DFT results

DFT (r2SCAN) run on monoclinic HfWO4 (space group No. 12), (20-1) surface finished: ionization energy = 4.80 eV